AgCo (P6₃/mmc); PBE; net spin moment 0.86 μ_B/atom